Simulation summary

When NaGaAsH (space group P3m1) is calculated with r2SCAN, the formation energy is -0.44 eV per atom.
When HfNb3C2P2 (space group P3m1) is calculated with BEEF-vdW (remark: doubtful: it includes the strain energy of another functional's geometry), the formation energy is -0.91 eV per atom.
When Sr₂CaGaN₃ (space group P4/mmm) is calculated with rVV10 (remark: doubtful: it includes the strain energy of another functional's geometry), the formation energy is -0.72 eV per atom.
When MgZr2Sn (space group I4/mmm) is calculated with MACE-MPA-0 (machine-learned potential), the formation energy is -0.32 eV per atom.
We ran PET-OMAD-S (machine-learned potential) on CuHg2AlSe3S (space group Cm) and found that its formation energy is -0.42 eV per atom.
We ran r2SCAN on CaZnHf2O6 (space group Imm2) and found that its formation energy is -3.19 eV per atom.
When Cu₂MnGeS₂Te₂ (space group Fmm2) is calculated with r2SCAN, the formation energy is -0.38 eV per atom.
When W₂Ti₃C₅ (space group P6̄m2) is calculated with MACE-MPA-0 (machine-learned potential), the formation energy is -0.28 eV per atom.
When RuCuAl₄ (space group R3̄m) is calculated with PBEsol, the formation energy is -0.24 eV per atom.
We ran PBEsol+D3(BJ) on Cd₃HgZn₂TeSe₅ (space group Cm) (remark: doubtful: it includes the strain energy of another functional's geometry) and found that its formation energy is -0.40 eV per atom.
We ran PBEsol+SOC on Au₂Al₂S₃Se (space group C2) (remark: doubtful: it includes the strain energy of another functional's geometry) and found that its formation energy is -0.56 eV per atom.
When NbNiSn (space group F-43m) is calculated with HSE06 (remark: doubtful: it includes the strain energy of another functional's geometry), the formation energy is -0.20 eV per atom.
We ran AM05 on HgGa₄As₄S (space group R3m) (remark: doubtful: it includes the strain energy of another functional's geometry) and found that its formation energy is -0.31 eV per atom.
We ran LDA on Hf2MnPd (space group Fm-3m) and found that its formation energy is -0.42 eV per atom.
When LaIrAsO (space group P4/nmm) is calculated with r2SCAN+rVV10, the formation energy is -2.07 eV per atom.
We ran TM on CdZrAg (space group P6₃/mmc) and found that its formation energy is -0.12 eV per atom.